DFT results

HSE06 hybrid DFT gives Ni5Cu2 (Immm) (remark: doubtful: it includes the strain energy of another functional's geometry) an enthalpy of formation of 0.01 eV/atom.
r2SCAN meta-GGA gives Ag7Ga2 (P-3m1) an enthalpy of formation of 0.03 eV/atom.
In experiments on CaZrO3 (Pnma), the formation enthalpy is -1766.9 kJ/mol (298 K). r2SCAN meta-GGA predicts that rhombohedral CaZrO3 (calcium zirconium trioxide) (R-3c, no. 167) has an enthalpy of formation of -3.61 eV/atom.
r2SCAN meta-GGA predicts that cubic niobium iridium silicide NbIrSi (F-43m, no. 216) has an enthalpy of formation of -0.84 eV/atom.
DFT-LDA predicts that CsCuSe (P63/mmc) has an enthalpy of formation of -0.68 eV/atom.
RPA@PBEsol predicts that tetragonal Ir-Ru compound IrRu (I41/amd, no. 141) (remark: doubtful: it includes the strain energy of another functional's geometry) has an enthalpy of formation of -0.02 eV/atom.
WC gives orthorhombic Mg-Y-Rh-Zn compound MgY3Rh3Zn2 (Amm2, no. 38) (remark: doubtful: it includes the strain energy of another functional's geometry) an enthalpy of formation of -0.69 eV/atom.
MACE-MPA-0 (machine-learned potential) predicts that tetragonal potassium niobium oxide K3NbO8 (I-42m, no. 121) has an enthalpy of formation of -1.55 eV/atom.
HSE06 hybrid DFT predicts that trigonal Lu2AsTe (P-3m1, no. 164) (remark: doubtful: it includes the strain energy of another functional's geometry) has an enthalpy of formation of -1.50 eV/atom.
PET-OMat-S (machine-learned potential) predicts that orthorhombic Ti-Co-Ir-Al compound Ti3Co3IrAl (C2221, no. 20) has an enthalpy of formation of -0.61 eV/atom.
r2SCAN meta-GGA predicts that orthorhombic Ir-Pt-Cu-Al compound IrPtCu2Al2 (Fmm2, no. 42) has an enthalpy of formation of -0.16 eV/atom.
r2SCAN meta-GGA predicts that Be3Hg2S3Te2 (I-4m2) has an enthalpy of formation of -0.49 eV/atom.
DFT-LDA predicts that triclinic C6H28N6S6Ge2 (P-1, no. 2) (remark: doubtful: the cell isn't fully relaxed) has an enthalpy of formation of -0.49 eV/atom.
r2SCAN+rVV10 predicts that tetragonal Al2PdIr2MnTi2 (P-4m2, no. 115) (remark: doubtful: it includes the strain energy of another functional's geometry) has an enthalpy of formation of -0.89 eV/atom.
DFT (PBEsol) predicts that Ag2CdSiTe4 (Ama2) (remark: doubtful: it relaxed to a cell whose proportions differ from the given one's by over 8%) has an enthalpy of formation of -0.03 eV/atom.
r2SCAN meta-GGA gives trigonal iridium nickel silicide Ir2NiSi2 (P3m1, no. 156) an enthalpy of formation of -0.25 eV/atom.
DFT (PBEsol) predicts that Cu2CdGeSeS3 (Cm) (Cm order with 50% unlike pairs) has an enthalpy of formation of -0.39 eV/atom.
TM predicts that orthorhombic Sc-Ru-Au compound Sc6Ru3Au2 (Immm, no. 71) (remark: doubtful: it includes the strain energy of another functional's geometry) has an enthalpy of formation of -0.50 eV/atom.
PET-OMat-S (machine-learned potential) predicts that triclinic Cd2Zn2HgSTe4 (P1, no. 1) (P1 ordering, 56% unlike pairs) has an enthalpy of formation of -0.43 eV/atom.
r2SCAN meta-GGA gives orthorhombic Co-Cu compound Co3Cu (Pmmn, no. 59) (remark: doubtful: it includes the strain energy of another functional's geometry) an enthalpy of formation of 0.08 eV/atom.
r2SCAN meta-GGA gives hexagonal Lu-Ag compound LuAg2 (P6/mmm, no. 191) an enthalpy of formation of -0.21 eV/atom.
SevenNet-l3i5 (machine-learned potential) predicts that hexagonal lanthanum oxide La3O (P6322, no. 182) has an enthalpy of formation of -1.37 eV/atom.
DFT (PBEsol) gives rhombohedral silver thulium sulfide AgTmS2 (R-3m, no. 166) an enthalpy of formation of -1.19 eV/atom.
MACE-MPA-0 (machine-learned potential) gives Ti5Mo (P6/mmm) an enthalpy of formation of 0.08 eV/atom.
MS0 predicts that orthorhombic iron gold silicide Fe2Au5Si (Pbam, no. 55) (remark: not the ground state; doubtful: it includes the strain energy of another functional's geometry) has an enthalpy of formation of 0.01 eV/atom.
r2SCAN+rVV10 gives trigonal MoTaSSe3 (P3m1, no. 156) an enthalpy of formation of -0.77 eV/atom.
TM predicts that hexagonal strontium aluminum phosphide SrAl2P2 (P63/mmc, no. 194) has an enthalpy of formation of -0.68 eV/atom.
r2SCAN meta-GGA predicts that orthorhombic nickel germanide Ni5Ge (Cmme, no. 67) (FM state) has an enthalpy of formation of -0.13 eV/atom.
rVV10 gives triclinic C6H4F4Br2Bi2 (P-1, no. 2) an enthalpy of formation of -0.25 eV/atom.
r2SCAN meta-GGA gives InGaZnO4 (R3m) an enthalpy of formation of -1.88 eV/atom.
PET-OMat-S (machine-learned potential) predicts that YInGaN3 (Imm2) has an enthalpy of formation of -0.46 eV/atom.
r2SCAN+rVV10 predicts that ReTi2S2Se4 (P3m1) has an enthalpy of formation of -0.89 eV/atom.